Calculations on Ba3(BO3)Br3 (P-1) with r²SCAN+rVV10 yield a mean Bader basin volume (Ba) of 26.3 Å³, a mean Bader basin volume (B) of 1.7 Å³, a mean Bader basin volume (O) of 16.1 Å³ and a mean Bader basin volume (Br) of 37.9 Å³.

Calculations on TaAg3S4 (P-43m) with hybrid DFT (HSE06) yield a computed band gap of 2.78 eV.

Calculations on PdRh6Nb5 (Immm) with DFT (r2SCAN) yield a unscreened plasma energy of free electrons of 3.53 eV, a least unscreened plasma energy over polarisations of 3.03 eV, a lowest plasmon of 9.89 eV, a plasmonic quality −ε1/ε2 at 633 nm of 0.05, a sunlight absorbed by an opaque piece of 34 % and a daylight through a 10 nm film of 12 %.

With DFT (r2SCAN), we obtain for Ru2TmSi2 (I4/mmm) a colour CIELAB (L*) of 74, a colour CIELAB (a*) of -3, a colour CIELAB (b*) of 7 and a colour CIELAB (C*) of 7.

With r²SCAN shifted to the HSE06 gap, we obtain for Fe2VTaSb2 (Pm) a refractive index at long wavelengths of 5.11, an electronic permittivity of 26.1, a refractive index at 589 nm of 5.79, a birefringence at long wavelengths of 0.139, a birefringence at 589 nm of 0.197 and an onset of direct absorption at 1 per μm of 0.67 eV.

Calculations on InRa2O3Cl (P4/nmm) with DFT (r2SCAN) yield an electron density of states mass of 0.34 m_e, an effective density of conduction states at 300 K of 4.9e+18 per cm³, a distance to the next conduction band of 0.27 eV, a hole mass of 1.1 m_e, a hole density of states mass of 2.4 m_e and an effective density of valence states at 300 K of 9.4e+19 per cm³.

With DFT (r2SCAN), we obtain for Pa2PN5 (C2/c) a nearest neighbours (P–N) of 1.62 Å and a nearest neighbours (Pa–N) of 2.27 Å.

With DFT (r2SCAN), we obtain for Al2Ga2Mn11V (R-3m) a quadrupole coupling size (Ga) of 0.962 MHz, a highest NQR line (Ga) of 0.481 MHz, a field gradient Vzz (Al) of -0.31 ×10²¹ V/m², a field gradient's asymmetry (Al) of 0.00, a quadrupole coupling size (Al) of 1.10 MHz and a highest NQR line (Al) of 0.329 MHz.

Calculations on La2NiRu3 (R-3m) with DFT (r2SCAN) (remark: metallic, and in good metals electrons carry most of the heat) yield a bulk over shear modulus of 5.10, a longitudinal sound speed of 4.27 km/s, a transverse sound speed of 1.69 km/s, a mean sound speed of 1.91 km/s, a Debye temperature of 216 K and a minimum lattice thermal conductivity of 0.61 W/(m K).

With DFT (r2SCAN), we obtain for RbLiTeO3·2H2O (P1) a field gradient Vzz (Rb) of 4.92 ×10²¹ V/m², a field gradient's asymmetry (Rb) of 0.23, a quadrupole coupling size (Rb) of 15.9 MHz, a highest NQR line (Rb) of 8.01 MHz, a field gradient Vzz (Li) of 0.088 ×10²¹ V/m² and a field gradient's asymmetry (Li) of 0.47.

With r²SCAN+rVV10, we obtain for Mn4Na3Te6 (C2/m) a mean Bader basin volume (Na) of 10.1 Å³, a mean Bader basin volume (Mn) of 16.1 Å³ and a mean Bader basin volume (Te) of 47.7 Å³.

With r²SCAN+rVV10, we obtain for CsNbBr6 (C2/c) a volume of 32.4 Å³ per atom.